Computed values

U2PaRb3O9 (#164); r²SCAN; electrons per atom (filled shells, U 6d): 1.6; band centre from the valence band top (filled shells, U 6d): -4.34 eV; electrons per atom (filled shells, U 5f): 2.6; band centre from the valence band top (filled shells, U 5f): -1.97 eV; electrons per atom (filled shells, O 2p): 4.7; band centre from the valence band top (filled shells, O 2p): -3.37 eV
TiK2SeS2 (#63); r²SCAN+rVV10; volume: 26.7 Å³/atom
AuPtHf (#129); r²SCAN; mean Bader charge (Hf): 1.94 e; mean Bader charge (Pt): -1.14 e; mean Bader charge (Au): -0.79 e
Sn2CuPr (#63); r²SCAN; states at Fermi level with spin-orbit coupling: 0.18 per eV per atom